Within r2SCAN, Mg2Ir2Sn (Immm) is found to have a C$_{abs}$/V of a small sphere in water (400–700 nm) of 19 μm²/μm³ and a C$_{abs}$/V of a small sphere in water (700–1350 nm) of 7.3 μm²/μm³.

Within r2SCAN, La$_{3}$Co$_{2}$ (R$\bar{3}$c, rhombohedral) is found to have a C$_{abs}$/V of a small sphere in water (400–700 nm) of 13 μm²/μm³ and a C$_{abs}$/V of a small sphere in water (700–1350 nm) of 4.2 μm²/μm³.

Within r2SCAN, PdAu$_{8}$Al$_{6}$ (R$\bar{3}$, rhombohedral) is found to have a C$_{abs}$/V of a small sphere in water (400–700 nm) of 13 μm²/μm³ and a C$_{abs}$/V of a small sphere in water (700–1350 nm) of 3.5 μm²/μm³.

Within r2SCAN, Sr2CuAu3Al4 (P-4m2) is found to have a C$_{abs}$/V of a small sphere in water (400–700 nm) of 25 μm²/μm³ and a C$_{abs}$/V of a small sphere in water (700–1350 nm) of 4.8 μm²/μm³.

Within r2SCAN, Y6Cu2Ag (Immm) is found to have a C$_{abs}$/V of a small sphere in water (400–700 nm) of 24 μm²/μm³ and a C$_{abs}$/V of a small sphere in water (700–1350 nm) of 5.4 μm²/μm³.

LaNi$_{2}$Bi$_{2}$ (P4/nmm, tetragonal) was studied in r2SCAN, where its C$_{abs}$/V of a small sphere in water (400–700 nm) equals 16 μm²/μm³ and its C$_{abs}$/V of a small sphere in water (700–1350 nm) equals 7.0 μm²/μm³.

Within r2SCAN, Pd$_{4}$P (I4$_{1}$/a, tetragonal) is found to have a C$_{abs}$/V of a small sphere in water (400–700 nm) of 20 μm²/μm³ and a C$_{abs}$/V of a small sphere in water (700–1350 nm) of 5.0 μm²/μm³.

PtTe$_{2}$Br (C2/m, monoclinic) was studied in r2SCAN+rVV10, where its C$_{abs}$/V of a small sphere in water (400–700 nm) equals 11 μm²/μm³ and its C$_{abs}$/V of a small sphere in water (700–1350 nm) equals 6.4 μm²/μm³.

Within r2SCAN+rVV10, Y3SnTe2 (C2/c) is found to have a C$_{abs}$/V of a small sphere in water (400–700 nm) of 15 μm²/μm³ and a C$_{abs}$/V of a small sphere in water (700–1350 nm) of 9.2 μm²/μm³.

Within r2SCAN, ScTiCuZn (F$\bar{4}$3m, cubic) is found to have a C$_{abs}$/V of a small sphere in water (400–700 nm) of 21 μm²/μm³ and a C$_{abs}$/V of a small sphere in water (700–1350 nm) of 7.5 μm²/μm³.

YCo4Sn2Ge4 (I-42m) was studied in r2SCAN, where its C$_{abs}$/V of a small sphere in water (400–700 nm) equals 9.7 μm²/μm³ and its C$_{abs}$/V of a small sphere in water (700–1350 nm) equals 3.0 μm²/μm³.

Within r2SCAN, Y$_{2}$Rh$_{3}$Zn (P6$_{3}$/mmc, hexagonal) is found to have a C$_{abs}$/V of a small sphere in water (400–700 nm) of 13 μm²/μm³ and a C$_{abs}$/V of a small sphere in water (700–1350 nm) of 4.2 μm²/μm³.